DFT results

| Compound | Symmetry | Case | Functional | Remark | Formation enthalpy [eV] |
|---|---|---|---|---|---|
| InGaAsSb | Pmm2 | neutral indium-on-arsenic antisite defect (In_As) (site 3 of 3), 24-atom cell, from the pure elements | PET-OMat-S (machine-learned potential) | - | 1.55 |
| Y2FeC2 | C2/m | neutral yttrium vacancy (V_Y) (5-fold site), 30-atom cell, from the pure elements | r²SCAN+rVV10 | doubtful: it includes the strain energy of another functional's geometry | 4.76 |